We ran PBE on WMo [Cmmm] and found that its density of states within about 0.2 eV of the Fermi energy is 0.539 states/eV per atom and its avg. Fermi velocity vF is 7.562 10⁵ m/s.

We ran PBE+U on an atomically thin sheet of MnCdCl4 (uniaxial strain of -2% in the sheet plane, transverse to the shortest primitive vector) and found that its largest single-site spin moment (m_max) is 4.641 Bohr magnetons.

We ran PBEsol on Al5BN6 [P3m1] and found that its computed smallest direct gap is 4.132 eV.

We ran PBEsol on TiZrBa2O6 [Fm-3m] (under uniaxial strain of +0.5% in the [001] direction) and found that its volumetric mass density is 6.229 g/cc, its mean nearest-neighbour (NN) spacing is 2.174 Å, its shortest Ti nearest-neighbour distance is 1.980 Å, its longest center-to-vertex distance in the Ti coordination polyhedron is 1.995 Å and its average lateral strain is -0.116 %.